WAlB (Cmcm)
functional: the Boltzmann equation for a metal (r²SCAN, scaled by Ziman's formula, with PBEsol's spin-orbit correction)
phonon-limited resistivity at 77 K by Ziman's formula in r2SCAN, with any correction for spin-orbit coupling: 2.96 μΩ cm